Calculated properties

Q: What does r2SCAN+rVV10 shifted to the HSE06 gap give for CsCmPo2 (#166)?
A: The theoretical energy difference ΔE (absorption onset minus band gap) is 0.17 eV, the E_onset (direct absorption, α = 10/μm) is 2.49 eV, the direct optical absorption coefficient α at λ = 589 nm is 3.6 per μm and the ideal solar cell efficiency η (thickness L = 0.5 μm, direct absorption) is 22.4 %.

Task: estimate the r2SCAN+rVV10 shifted to the HSE06 gap result for BaYCuTe3 (#11).
Answer: theoretical energy difference ΔE (absorption onset minus band gap) 0.93 eV, E_onset (direct absorption, α = 10/μm) 2.70 eV, direct optical absorption coefficient α at λ = 589 nm 1.2 per μm and ideal solar cell efficiency η (thickness L = 0.5 μm, direct absorption) 13.7 %

Q: What does r2SCAN+rVV10 shifted to the HSE06 gap give for BaAg2SnSeS3 (#1)?
A: The theoretical energy difference ΔE (absorption onset minus band gap) is 1.32 eV, the E_onset (direct absorption, α = 10/μm) is 3.01 eV, the direct optical absorption coefficient α at λ = 589 nm is 0.24 per μm and the ideal solar cell efficiency η (thickness L = 0.5 μm, direct absorption) is 7.3 %.

Q: What does r2SCAN shifted to the HSE06 gap + SOC give for CsLaTeBr2 (#63)?
A: The theoretical energy difference ΔE (absorption onset minus band gap) is 0.00 eV, the E_onset (direct absorption, α = 10/μm) is 3.35 eV, the direct optical absorption coefficient α at λ = 589 nm is 3.2 per μm and the ideal solar cell efficiency η (thickness L = 0.5 μm, direct absorption) is 28.7 %.

Task: estimate the r2SCAN+rVV10 shifted to the HSE06 gap result for PtGe2Te2Se2 (C2/m).
Answer: theoretical energy difference ΔE (absorption onset minus band gap) 0.13 eV, E_onset (direct absorption, α = 10/μm) 1.27 eV, direct optical absorption coefficient α at λ = 589 nm 61 per μm and ideal solar cell efficiency η (thickness L = 0.5 μm, direct absorption) 10.3 %

Task: estimate the r2SCAN shifted to the HSE06 gap result for Ca4MnN4 (#2).
Answer: theoretical energy difference ΔE (absorption onset minus band gap) 0.06 eV, E_onset (direct absorption, α = 10/μm) 2.06 eV, direct optical absorption coefficient α at λ = 589 nm 16 per μm and ideal solar cell efficiency η (thickness L = 0.5 μm, direct absorption) 31.7 %

Q: What does r2SCAN shifted to the HSE06 gap give for LiYb2OsO6 (#14)?
A: The theoretical energy difference ΔE (absorption onset minus band gap) is 0.15 eV, the E_onset (direct absorption, α = 10/μm) is 2.61 eV, the direct optical absorption coefficient α at λ = 589 nm is 0.00 per μm and the ideal solar cell efficiency η (thickness L = 0.5 μm, direct absorption) is 9.5 %.

Q: What does r2SCAN shifted to the HSE06 gap give for LiScZrS4 (Imma)?
A: The theoretical energy difference ΔE (absorption onset minus band gap) is 0.16 eV, the E_onset (direct absorption, α = 10/μm) is 2.92 eV, the direct optical absorption coefficient α at λ = 589 nm is 0.97 per μm and the ideal solar cell efficiency η (thickness L = 0.5 μm, direct absorption) is 18.7 %.